Simulation summary

Compound & Symmetry & Case & Theory & Remark & Result & experiment \\
\hline
TeO2 & P-1 & electrons & HSE06+SOC & - & Seebeck coefficient at 600 K and a carrier concentration of 1e+18 cm⁻³ -708 μV K⁻¹; Seebeck coefficient at 600 K and a carrier concentration of 1e+19 cm⁻³ -510 μV K⁻¹; Seebeck coefficient at 600 K and a carrier concentration of 1e+20 cm⁻³ -314 μV K⁻¹; Seebeck coefficient at 600 K and a carrier concentration of 1e+21 cm⁻³ -129 μV K⁻¹ & - \\
LaHBr$_{2}$ & #194 & - & r²SCAN+rVV10 and r²SCAN & - & α$_{h}$ 4.03; binding energy of the hole polaron 169 meV; polaronic hole mass 9.5 m_e; average LO phonon energy 39 meV & - \\
Cr3Se3S & Cm & - & r²SCAN & - & vibrational contribution to the free energy at 50 K 34 meV atom⁻¹; vibrational contribution to the free energy at 100 K 31 meV atom⁻¹; vibrational contribution to the free energy at 200 K 15 meV atom⁻¹; vibrational contribution to the free energy at 298 K -12 meV atom⁻¹; vibrational contribution to the free energy at 600 K -137 meV atom⁻¹; vibrational contribution to the free energy at 1000 K -361 meV atom⁻¹ & - \\
cubic Laves phase TaCo$_{2}$ & - & Co 2p level, reference: CoTe2, in space group 164 & r²SCAN & - & electron binding energy with the Fermi level taken as zero 778.60 eV; core-level binding energy shift 0.54 eV; initial-state contribution to the core-level shift 0.94 eV; final-state relaxation component of ΔBE -0.40 eV & - \\
MnSnTeO$_{6}$ & #150 & - & HSE06 & - & electronic dielectric constant 3.82; refraction index 1.95; linear birefringence 0.077; R (below E$_{g}$) 0.104; α$_{e}$ 12.5 Å³ per formula unit & - \\
ScIn$_{3}$S$_{6}$ & #146 & - & r²SCAN & signs depend on the cell's orientation & Pockels coefficient r$_{11}$ -0.98 pm/V; Pockels coefficient r$_{13}$ 0.60 pm/V; Pockels coefficient r$_{51}$ 0.57 pm/V; Pockels coefficient r$_{33}$ -0.41 pm/V; Pockels coefficient r$_{22}$ -0.06 pm/V; Pockels coefficient r$_{41}$ 0.05 pm/V & - \\
MgCoGaO$_{4}$ & #91 & - & r²SCAN+U & - & one-dimensional rms displacement of Mg atoms at 298 K 0.064 Å; one-dimensional rms displacement of Co atoms at 298 K 0.049 Å; one-dimensional rms displacement of Ga atoms at 298 K 0.057 Å; one-dimensional rms displacement of O atoms at 298 K 0.063 Å & - \\
Ca2Ta2O7 & Fd-3m & - & r²SCAN & - & vibrational contribution to the free energy at 50 K 63 meV atom⁻¹; vibrational contribution to the free energy at 100 K 61 meV atom⁻¹; vibrational contribution to the free energy at 200 K 51 meV atom⁻¹; vibrational contribution to the free energy at 298 K 33 meV atom⁻¹; vibrational contribution to the free energy at 600 K -59 meV atom⁻¹; vibrational contribution to the free energy at 1000 K -236 meV atom⁻¹ & - \\
CoF$_{2}$ & #205 & at 600 K & r²SCAN+U & - & cubic anharmonic force as a percentage of the harmonic force at classical thermal displacements 28; 4ph percentage of the scattering rate of heat-carrying modes 13; off-diagonal contribution to lattice thermal conductivity in percent 23 & - \\
CdRhF$_{6}$ & #148 & - & r²SCAN and HSE06 & - & strongest IR peak position 563 1/cm; maximum IR mode intensity 1164 km/mol; total IR intensity 2183 km/mol; frequency of the highest polar LO mode 663 1/cm & - \\
hexagonal Na$_{3}$Sb & #194 & holes & r²SCAN+SOC & The undoped crystal's own electrons and holes change the coefficient by 10 μV/K or more up to 10¹⁸ per cm³ at 900 K, and the second set's often at heavier doping and lower temperature too. Those values hang on the gap, and on giving electrons and holes the same relaxation time. r2SCAN usually makes a gap too narrow. HSE06 gives these bands a gap of 0.85 eV & Seebeck coefficient at 600 K and a carrier concentration of 1e+18 cm⁻³ 626 μV K⁻¹; Seebeck coefficient at 600 K and a carrier concentration of 1e+19 cm⁻³ 430 μV K⁻¹; Seebeck coefficient at 600 K and a carrier concentration of 1e+20 cm⁻³ 250 μV K⁻¹; Seebeck coefficient at 600 K and a carrier concentration of 1e+21 cm⁻³ 113 μV K⁻¹ & - \\
CaPtO3 & Pnma & at 300 K & r²SCAN & - & phononic part of the thermal conductivity for heat flow along the crystallographic a axis 5.8 W/m·K; b-axis lattice thermal conductivity 4.7 W/m·K; c-axis lattice thermal conductivity 4.4 W/m·K & - \\
Ba$_{3}$Co$_{2}$RuO$_{9}$ & #8 & - & r²SCAN+U and HSE06 & - & frequency of the highest polar LO mode 742 1/cm & - \\
β-MgAgSb & - & - & HSE06+SOC & - & a-axis Seebeck coefficient α$_{a}$ (undoped, T = 300 K) 10 μV K⁻¹; a-axis Seebeck coefficient α$_{a}$ (undoped, T = 600 K) 19 μV K⁻¹; a-axis Seebeck coefficient α$_{a}$ (undoped, T = 900 K) 25 μV K⁻¹; intrinsic S$_{cc}$(300 K) -2 μV K⁻¹; intrinsic S$_{cc}$(600 K) -5 μV K⁻¹; intrinsic S$_{cc}$(900 K) -8 μV K⁻¹ & - \\
NiP$_{2}$Se$_{6}$ & #5 & holes & HSE06+SOC & - & maximum power factor per unit relaxation time (PF/τ) for Seebeck magnitudes ≥ 100 μV/K at 300 K 5.2 ×10¹⁰ W/(m K² s); maximum power factor per unit relaxation time (PF/τ) for Seebeck magnitudes ≥ 100 μV/K at 600 K 19 ×10¹⁰ W/(m K² s) & - \\
LaAs2 & P21/c & holes & HSE06+SOC & - & Seebeck coefficient at 300 K and a carrier concentration of 1e+18 cm⁻³ 459 μV K⁻¹; Seebeck coefficient at 300 K and a carrier concentration of 1e+19 cm⁻³ 266 μV K⁻¹; Seebeck coefficient at 300 K and a carrier concentration of 1e+20 cm⁻³ 98 μV K⁻¹; Seebeck coefficient at 300 K and a carrier concentration of 1e+21 cm⁻³ 31 μV K⁻¹ & - \\
Dy$_{2}$Co(SO$_{4}$)$_{2}$(TeO$_{3}$)$_{2}$ & #2 & - & r²SCAN+U & without LO-TO splitting & top zone-centre optical mode 1162 1/cm & - \\
SrGa2Te4 & Cccm & at 600 K & r²SCAN+rVV10 & - & phonon frequency below which 50% of the heat is carried 32 1/cm; phonon frequency below which 90% of the heat is carried 87 1/cm & - \\
ScPSe$_{2}$S$_{2}$ & #2 & at 600 K & r²SCAN+rVV10 & - & median group velocity of heat-carrying phonons along the direction of highest thermal conductivity 1.9 km/s; median τ of heat-carrying phonons along the κ$_{max}$ direction 5.7 ps & - \\
UO2(OH)2 & Cmce & - & r²SCAN+rVV10 & - & highest lattice vibrational frequency 3562 1/cm; maximum longitudinal phonon frequency at the Gamma point 3562 1/cm; phonon band center 735 1/cm; T$_{D}$ derived from the average phonon frequency 1410 K; max. phononic bandgap width 2446 1/cm; vibrational energy at 0 K 136.7 meV atom⁻¹ & - \\
Y$_{2}$SnTe$_{4}$ & #12 & - & r²SCAN+rVV10 & - & constant-volume specific heat capacity at 298 K 0.212 J/(g K) & - \\
C40 NbSi2 & P6422 & - & r²SCAN & - & free-carrier plasma frequency 3.5 eV; v$_{F}$,rms 0.45 ×10⁶ m/s; density of states at the Fermi level for both spins 0.33 per eV per atom; λ$_{ep}$ 0.36; electron-phonon coupling parameter for transport 0.34; phonon energy at 50% of the integrated transport EPC strength λ$_{tr}$ 28 meV & plasma energy = 2.3 eV (optical) \\
CaLaPS & #160 & at 600 K & r²SCAN+rVV10 & - & κ$_{L}$ ∥ a (within one 100 nm grain) 3.0 W/m·K; κ$_{L}$ ∥ b (within one 100 nm grain) 3.0 W/m·K; c-axis lattice thermal conductivity of a single 100 nm grain 1.5 W/m·K & - \\
Cu2ZnIn2S5 & Cm & electrons & r²SCAN+SOC & The undoped crystal's own electrons and holes change the coefficient by 10 μV/K or more up to 10¹⁸ per cm³ at 600 K and up to 10¹⁹ at 900 K, and the second set's often at heavier doping and lower temperature too. Those values hang on the gap, and on giving electrons and holes the same relaxation time. r2SCAN usually makes a gap too narrow. HSE06 gives these bands a gap of 1.17 eV & Seebeck coefficient at 300 K and a carrier concentration of 1e+18 cm⁻³ -223 μV K⁻¹; Seebeck coefficient at 300 K and a carrier concentration of 1e+19 cm⁻³ -81 μV K⁻¹; Seebeck coefficient at 300 K and a carrier concentration of 1e+20 cm⁻³ -26 μV K⁻¹ & - \\